DFT results

We ran PBEsol+D3(BJ) on a RbCu2I3(100) slab (space group Pnma) (13.9 Å thin film) and found that its ionisation energy is 4.47 eV.

When tetragonal CsAgCl2 is calculated with WC (remark: doubtful: it includes the strain energy of another functional's geometry), the formation energy per atom is -1.24 eV atom⁻¹.

When a Hf3NbAl2(11-20) slab (space group P-3m1) (9.5 Å thin film) is calculated with SCAN+rVV10, the density of states N(E) averaged over approximately EF ± 0.2 eV is 0.793 states/eV per atom.

When a neutral Ge vacancy defect in Co3Ga3Ge (space group R-3m) (28-atom host supercell, chemical potentials taken from the elemental phases) is calculated with r2SCAN+rVV10 (remark: doubtful: it includes the strain energy of another functional's geometry), the E_form is 1.44 eV.

When a neutral O vacancy defect (site 2 of 4) in HfGe3O8 (space group P2/m) (48-atom host supercell, chemical potentials taken from the elemental phases) is calculated with hybrid DFT (HSE06), the E_form is 5.07 eV.

When a neutral H interstitial in InAl3P4 (space group Cm) (48-atom cell) is calculated with DFT (r2SCAN), the maximum host-atom displacement Δr_max is 0.581 Å.

We ran hybrid DFT (HSE06) on Yb4Ni8Sn3Pb (space group P4/mmm) and found that its calculated VBM–CBM gap is 0.00 eV.

We ran hybrid DFT (HSE06) on a P dopant on a Ge site in Zr3GeO8 (space group I-42m) (substitution level 1/4) and found that its calculated widest band gap in the vicinity of the Fermi level is 5.141 eV, its calculated energy gap between occupied and unoccupied states is 0.000 eV, its net spin magnetic moment per cell is 1 μB and its max. atomic spin moment ms is 0.328 μB.

We ran PBEsol+D3 on a Ge dopant on a P site in CsNaPH (space group P3m1) (dopant: Ge, 25%) and found that its net spin magnetic moment per cell is 1 μB and its max. atomic spin moment ms is 0.143 μB.

We ran mBEEF on a (10-11) thin film of RhPt (thickness ≈ 9 Å, indexed as {533} in the underlying cubic cell) and found that its electron work function is 5.45 eV.

When a Pt dopant on a Rh site in C15 LuRh2 (space group Fd-3m) (substitution level 1/16) is calculated with DFT (PBEsol), the substitutional energy is -0.58 eV.

We ran v2-sregTM on a (0001) thin film of Mg4IrCu2 (≈14-Å-thick layer with the outermost Mg substituted by Cd, indices in the ordered crystal's lattice basis) and found that its electron work function is 4.03 eV.